DFT results

crystal  system  functional  remark  nearest Ru neighbour distance from the Mg solute [Å]  Mg solute charge from Bader analysis [e]  Hirshfeld magnetic moment on the Mg solute atom [Bohr magnetons]  atomic volume of the Mg solute (Voronoi) [Å^3]
magnesium at the coincidence-lattice interface of ruthenium (0001) with the titanium-terminated (111) face of TiN  optimal segregation site, A = 1.01 nm² per solute, coincidence lattice of 16:13 surface meshes, azimuthal rotation 13.9°, TiN strained by 0.3% and 0.3%  r²SCAN  an idealized interface, with no sites tried inside the TiN  2.68  1.60  0.00  14.3